First-principles data

Crystal  System  Method  Remark  Core-level As 3d binding-energy shift (relative to the perfect crystal) [eV]
zinc blende GaAs  Mg on the Ga site complexed with a Ga-site vacancy, charge -2, atom: As with 3 Ga at 2.41 to 2.43 Å, 2.3 Å from the defect  PBEsol ΔSCF on r2SCAN geometries  such values missed their lab check; one k-point can split like atoms by about 0.3 eV  -1.08